Calculated properties

Crystal  Space group  Functional  Main peak of electron energy loss by TDDFT [eV]
CsI3  Pnma  time-dependent r2SCAN  18.3
W2ReOs4SiB2  P4/mbm  time-dependent r2SCAN  28.3
Ru2OsIr3Be2  P4/mmm  time-dependent r2SCAN  30.2
EuS2  I4/mcm  time-dependent LDA  18.0
CsMgBr3  Pm-3m  time-dependent LDA  19.8
Li2CrI6  C2/m  time-dependent LDA  17.1
K2MoCl6  I4/mmm  time-dependent LDA  23.2
Li5S2Cl  P3m1  time-dependent LDA  17.0
ReOs  Pnma  time-dependent r2SCAN  29.9
C2H  P-3m1  time-dependent r2SCAN  27.6
NbRu3B  Pm-3m  time-dependent LDA  25.9
Re4Tc  Cmcm  time-dependent LDA  28.4